Simulation summary

When a complex of N incorporated on the O sublattice and Sn incorporated on the Hf sublattice (N_O–Sn_Hf) in monoclinic HfO2 (charge 0, spin 1/2, on the O site with 3 Hf at a mean 2.08 Å, about C1 symmetry, nucleus: Hf with 6 O at 2.03 to 2.23 Å and 1 N at 2.16 Å, 2.16 Å from the atom with the most spin) is calculated with hybrid DFT (HSE06) (remark: this charge is never the stable one; the isotropic part lacks core polarization), the hafnium-177 hyperfine interaction tensor eigenvalue closest to zero is -22.3 MHz, the ¹⁷⁷Hf principal hyperfine coupling constant (middle by magnitude) is -23.6 MHz and the ¹⁷⁷Hf principal hyperfine coupling constant (largest in magnitude) is -25.8 MHz.